DFT results

Ta(CH3O)(NH) adsorbed on N-terminated ε-TaN(10-11) by rev-vdW-DF2 => Ta-N bond length of the adsorbed species 2.03 angstrom, N-H bond length of the adsorbed species 1.03 angstrom